Calculated properties

OH-terminated m-ZrO2(001) (7.5 bridging OH nm⁻²), surface O atom (bonded to 2 Zr, and to Hf of the adsorbate; 0.3 Å below the adsorbate-free surface's top heavy atom) beside the adsorbed product of the step O-Hf(C5H5)(NMe2)2* + H2O → O-Hf(C5H5)(NMe2)(OH)* + HNMe2 (earlier: HfCp(NMe2)3 binds at O-H and loses NMe2 as HNMe2), adsorption density 0.93 nm⁻²
functional: r2SCAN on r2SCAN+rVV10 geometries
remark: the product may have lower forms
ground-state Bader charge of O: -1.30 e
Q_Bader of O (final state, incl. core-hole charge): -0.80 e

(101) face of alpha-cristobalite SiO2 carrying 4.9 hydroxyls per square nanometre as single silanols, O atom (in C6H13O3V; bonded to V) of the adsorbed product of the step O-VO(OiPr)2* + H → O-VO(OiPr)(OCMe2)* + H2 (earlier: VO(OiPr)3 binds at O-H and loses OiPr as iPrOH), adsorption density 0.61 nm⁻²
functional: r2SCAN on r2SCAN+rVV10 geometries
remark: the product may have lower forms
ground-state Bader charge of O: -0.85 e
Q_Bader of O (final state, incl. core-hole charge): -0.53 e
ground-state local spin moment of O: -0.11 Bohr magnetons
O local spin moment in the core-ionized state: -0.02 Bohr magnetons
increase in the adsorbate's Bader electron population with the core hole (an overestimate of the charge transfer): 0.22

monoclinic HfO2, aluminum–tungsten defect pair (Al_Hf–W_Hf), charge +1, atom: O with 1 W at 1.90 Å, 2 Hf at 2.14 to 2.20 Å and 1 O at 2.42 Å, 1.9 Å from the defect
functional: r²SCAN
ground-state Bader charge of O: -1.17 e
shift in the QTAIM atomic charge of O from its value in the defect-free crystal: 0.18 e

hexagonal La2O3 [P-3m1], aluminum–nitrogen defect pair (Al_La–N_O), net charge -1, at the O lattice position having 4 La atoms 2.37 to 2.45 Å away
functional: r²SCAN
Bader effective charge of an individual O atom at a distance of 2.2 Å from the defect center: -1.48 e
mean Bader charge on 2 O atoms at 2.4 Å from the defect centre: -1.52 e
Bader effective charge of an individual La atom at a distance of 2.7 Å from the defect center: 2.02 e
mean Bader charge on 2 La atoms at 3.1 Å from the defect centre: 2.04 e
mean Bader charge on 2 O atoms at 3.4 Å from the defect centre: -1.41 e
Bader effective charge of an individual O atom at a distance of 3.5 Å from the defect center: -1.36 e